DFT results

At the DFT-PBEsol level, rocksalt TiC (space group Fm-3m) (+1.6% (001) biaxial strain, out-of-plane dimension fixed) shows a bulk resistivity at room temperature of 14 μΩ·cm. When unstrained TiC (NaCl type, Fm-3m) is measured, the resistivity is 52 μΩ cm (298 K).
According to DFT (r2SCAN), TiZr2N3 (space group P-3m1) has a bulk resistivity at room temperature of 22 μΩ·cm.